Calculations on Mg2CoGa3 (space group #63) with DFT-r2SCAN yield a bulk modulus B of 82 GPa.